Ba₃BiO₆ (No. 14) by DFT-r2SCAN => volume dependence of the magnetic moment, ∂ln m/∂ln V 0.21, bulk modulus of elasticity 81.7 GPa